With r2SCAN+rVV10, we obtain for RaHgTe2 (space group I4/mcm) a formation energy of -1.07 eV per atom.

With r2SCAN+rVV10, we obtain for VO2F (space group P2_12_12_1) a formation energy of -2.61 eV per atom.